DFT results

When an O atom (bonded to 2 In and 2 Zn; 3.82 Å from the defect) at interstitial H (charge +1; as a hydroxyl; nearest metals Zn at 2.3 Å, Ga at 2.4 Å, Zn at 2.4 Å, In at 2.6 Å and Zn at 2.7 Å) in amorphous InGaZnO₄ generated with a cooling rate of 3 K/ps is calculated with r2SCAN meta-GGA (remark: not checked against measurements; a learned potential made the glass; without the cell's charged background, about 0.2 eV higher per unit of positive charge; with the core hole its sign may differ), the ΔEB(O 1s, initial state) with respect to the pristine-film O average is -0.36 eV and the O 1s BE shift (initial state only, same atom, defective minus pristine) is 0.04 eV.